First-principles data

Ta(CH<sub>3</sub>)<sub>3</sub>Cl<sub>2</sub> + HI → Ta(CH<sub>3</sub>)<sub>2</sub>Cl<sub>2</sub>I + CH<sub>4</sub> (gas-phase protonolysis) / CCSD(T)//ωB97X-D3(BJ) (remark: the same calculation in ωB97M-V missed its lab check on activation energies; its basis overbinds saddles with such heavy atoms, so the barrier is probably too low) / activation enthalpy at 298 K relative to the separated reactants on the singlet surface: 23.1 kJ mol⁻¹
Mg/Mo co-doped rocksalt GaN with 12.5% Mg and 4.17% Mo on the cation sites, σ = 0, single SQS configuration, Ga<sub>40</sub>Mg<sub>6</sub>Mo<sub>2</sub>N<sub>48</sub> / HSE06 on r2SCAN+rVV10 geometries (remark: this method missed its lab check) / theoretical band gap (counting any defect levels): 2.0 eV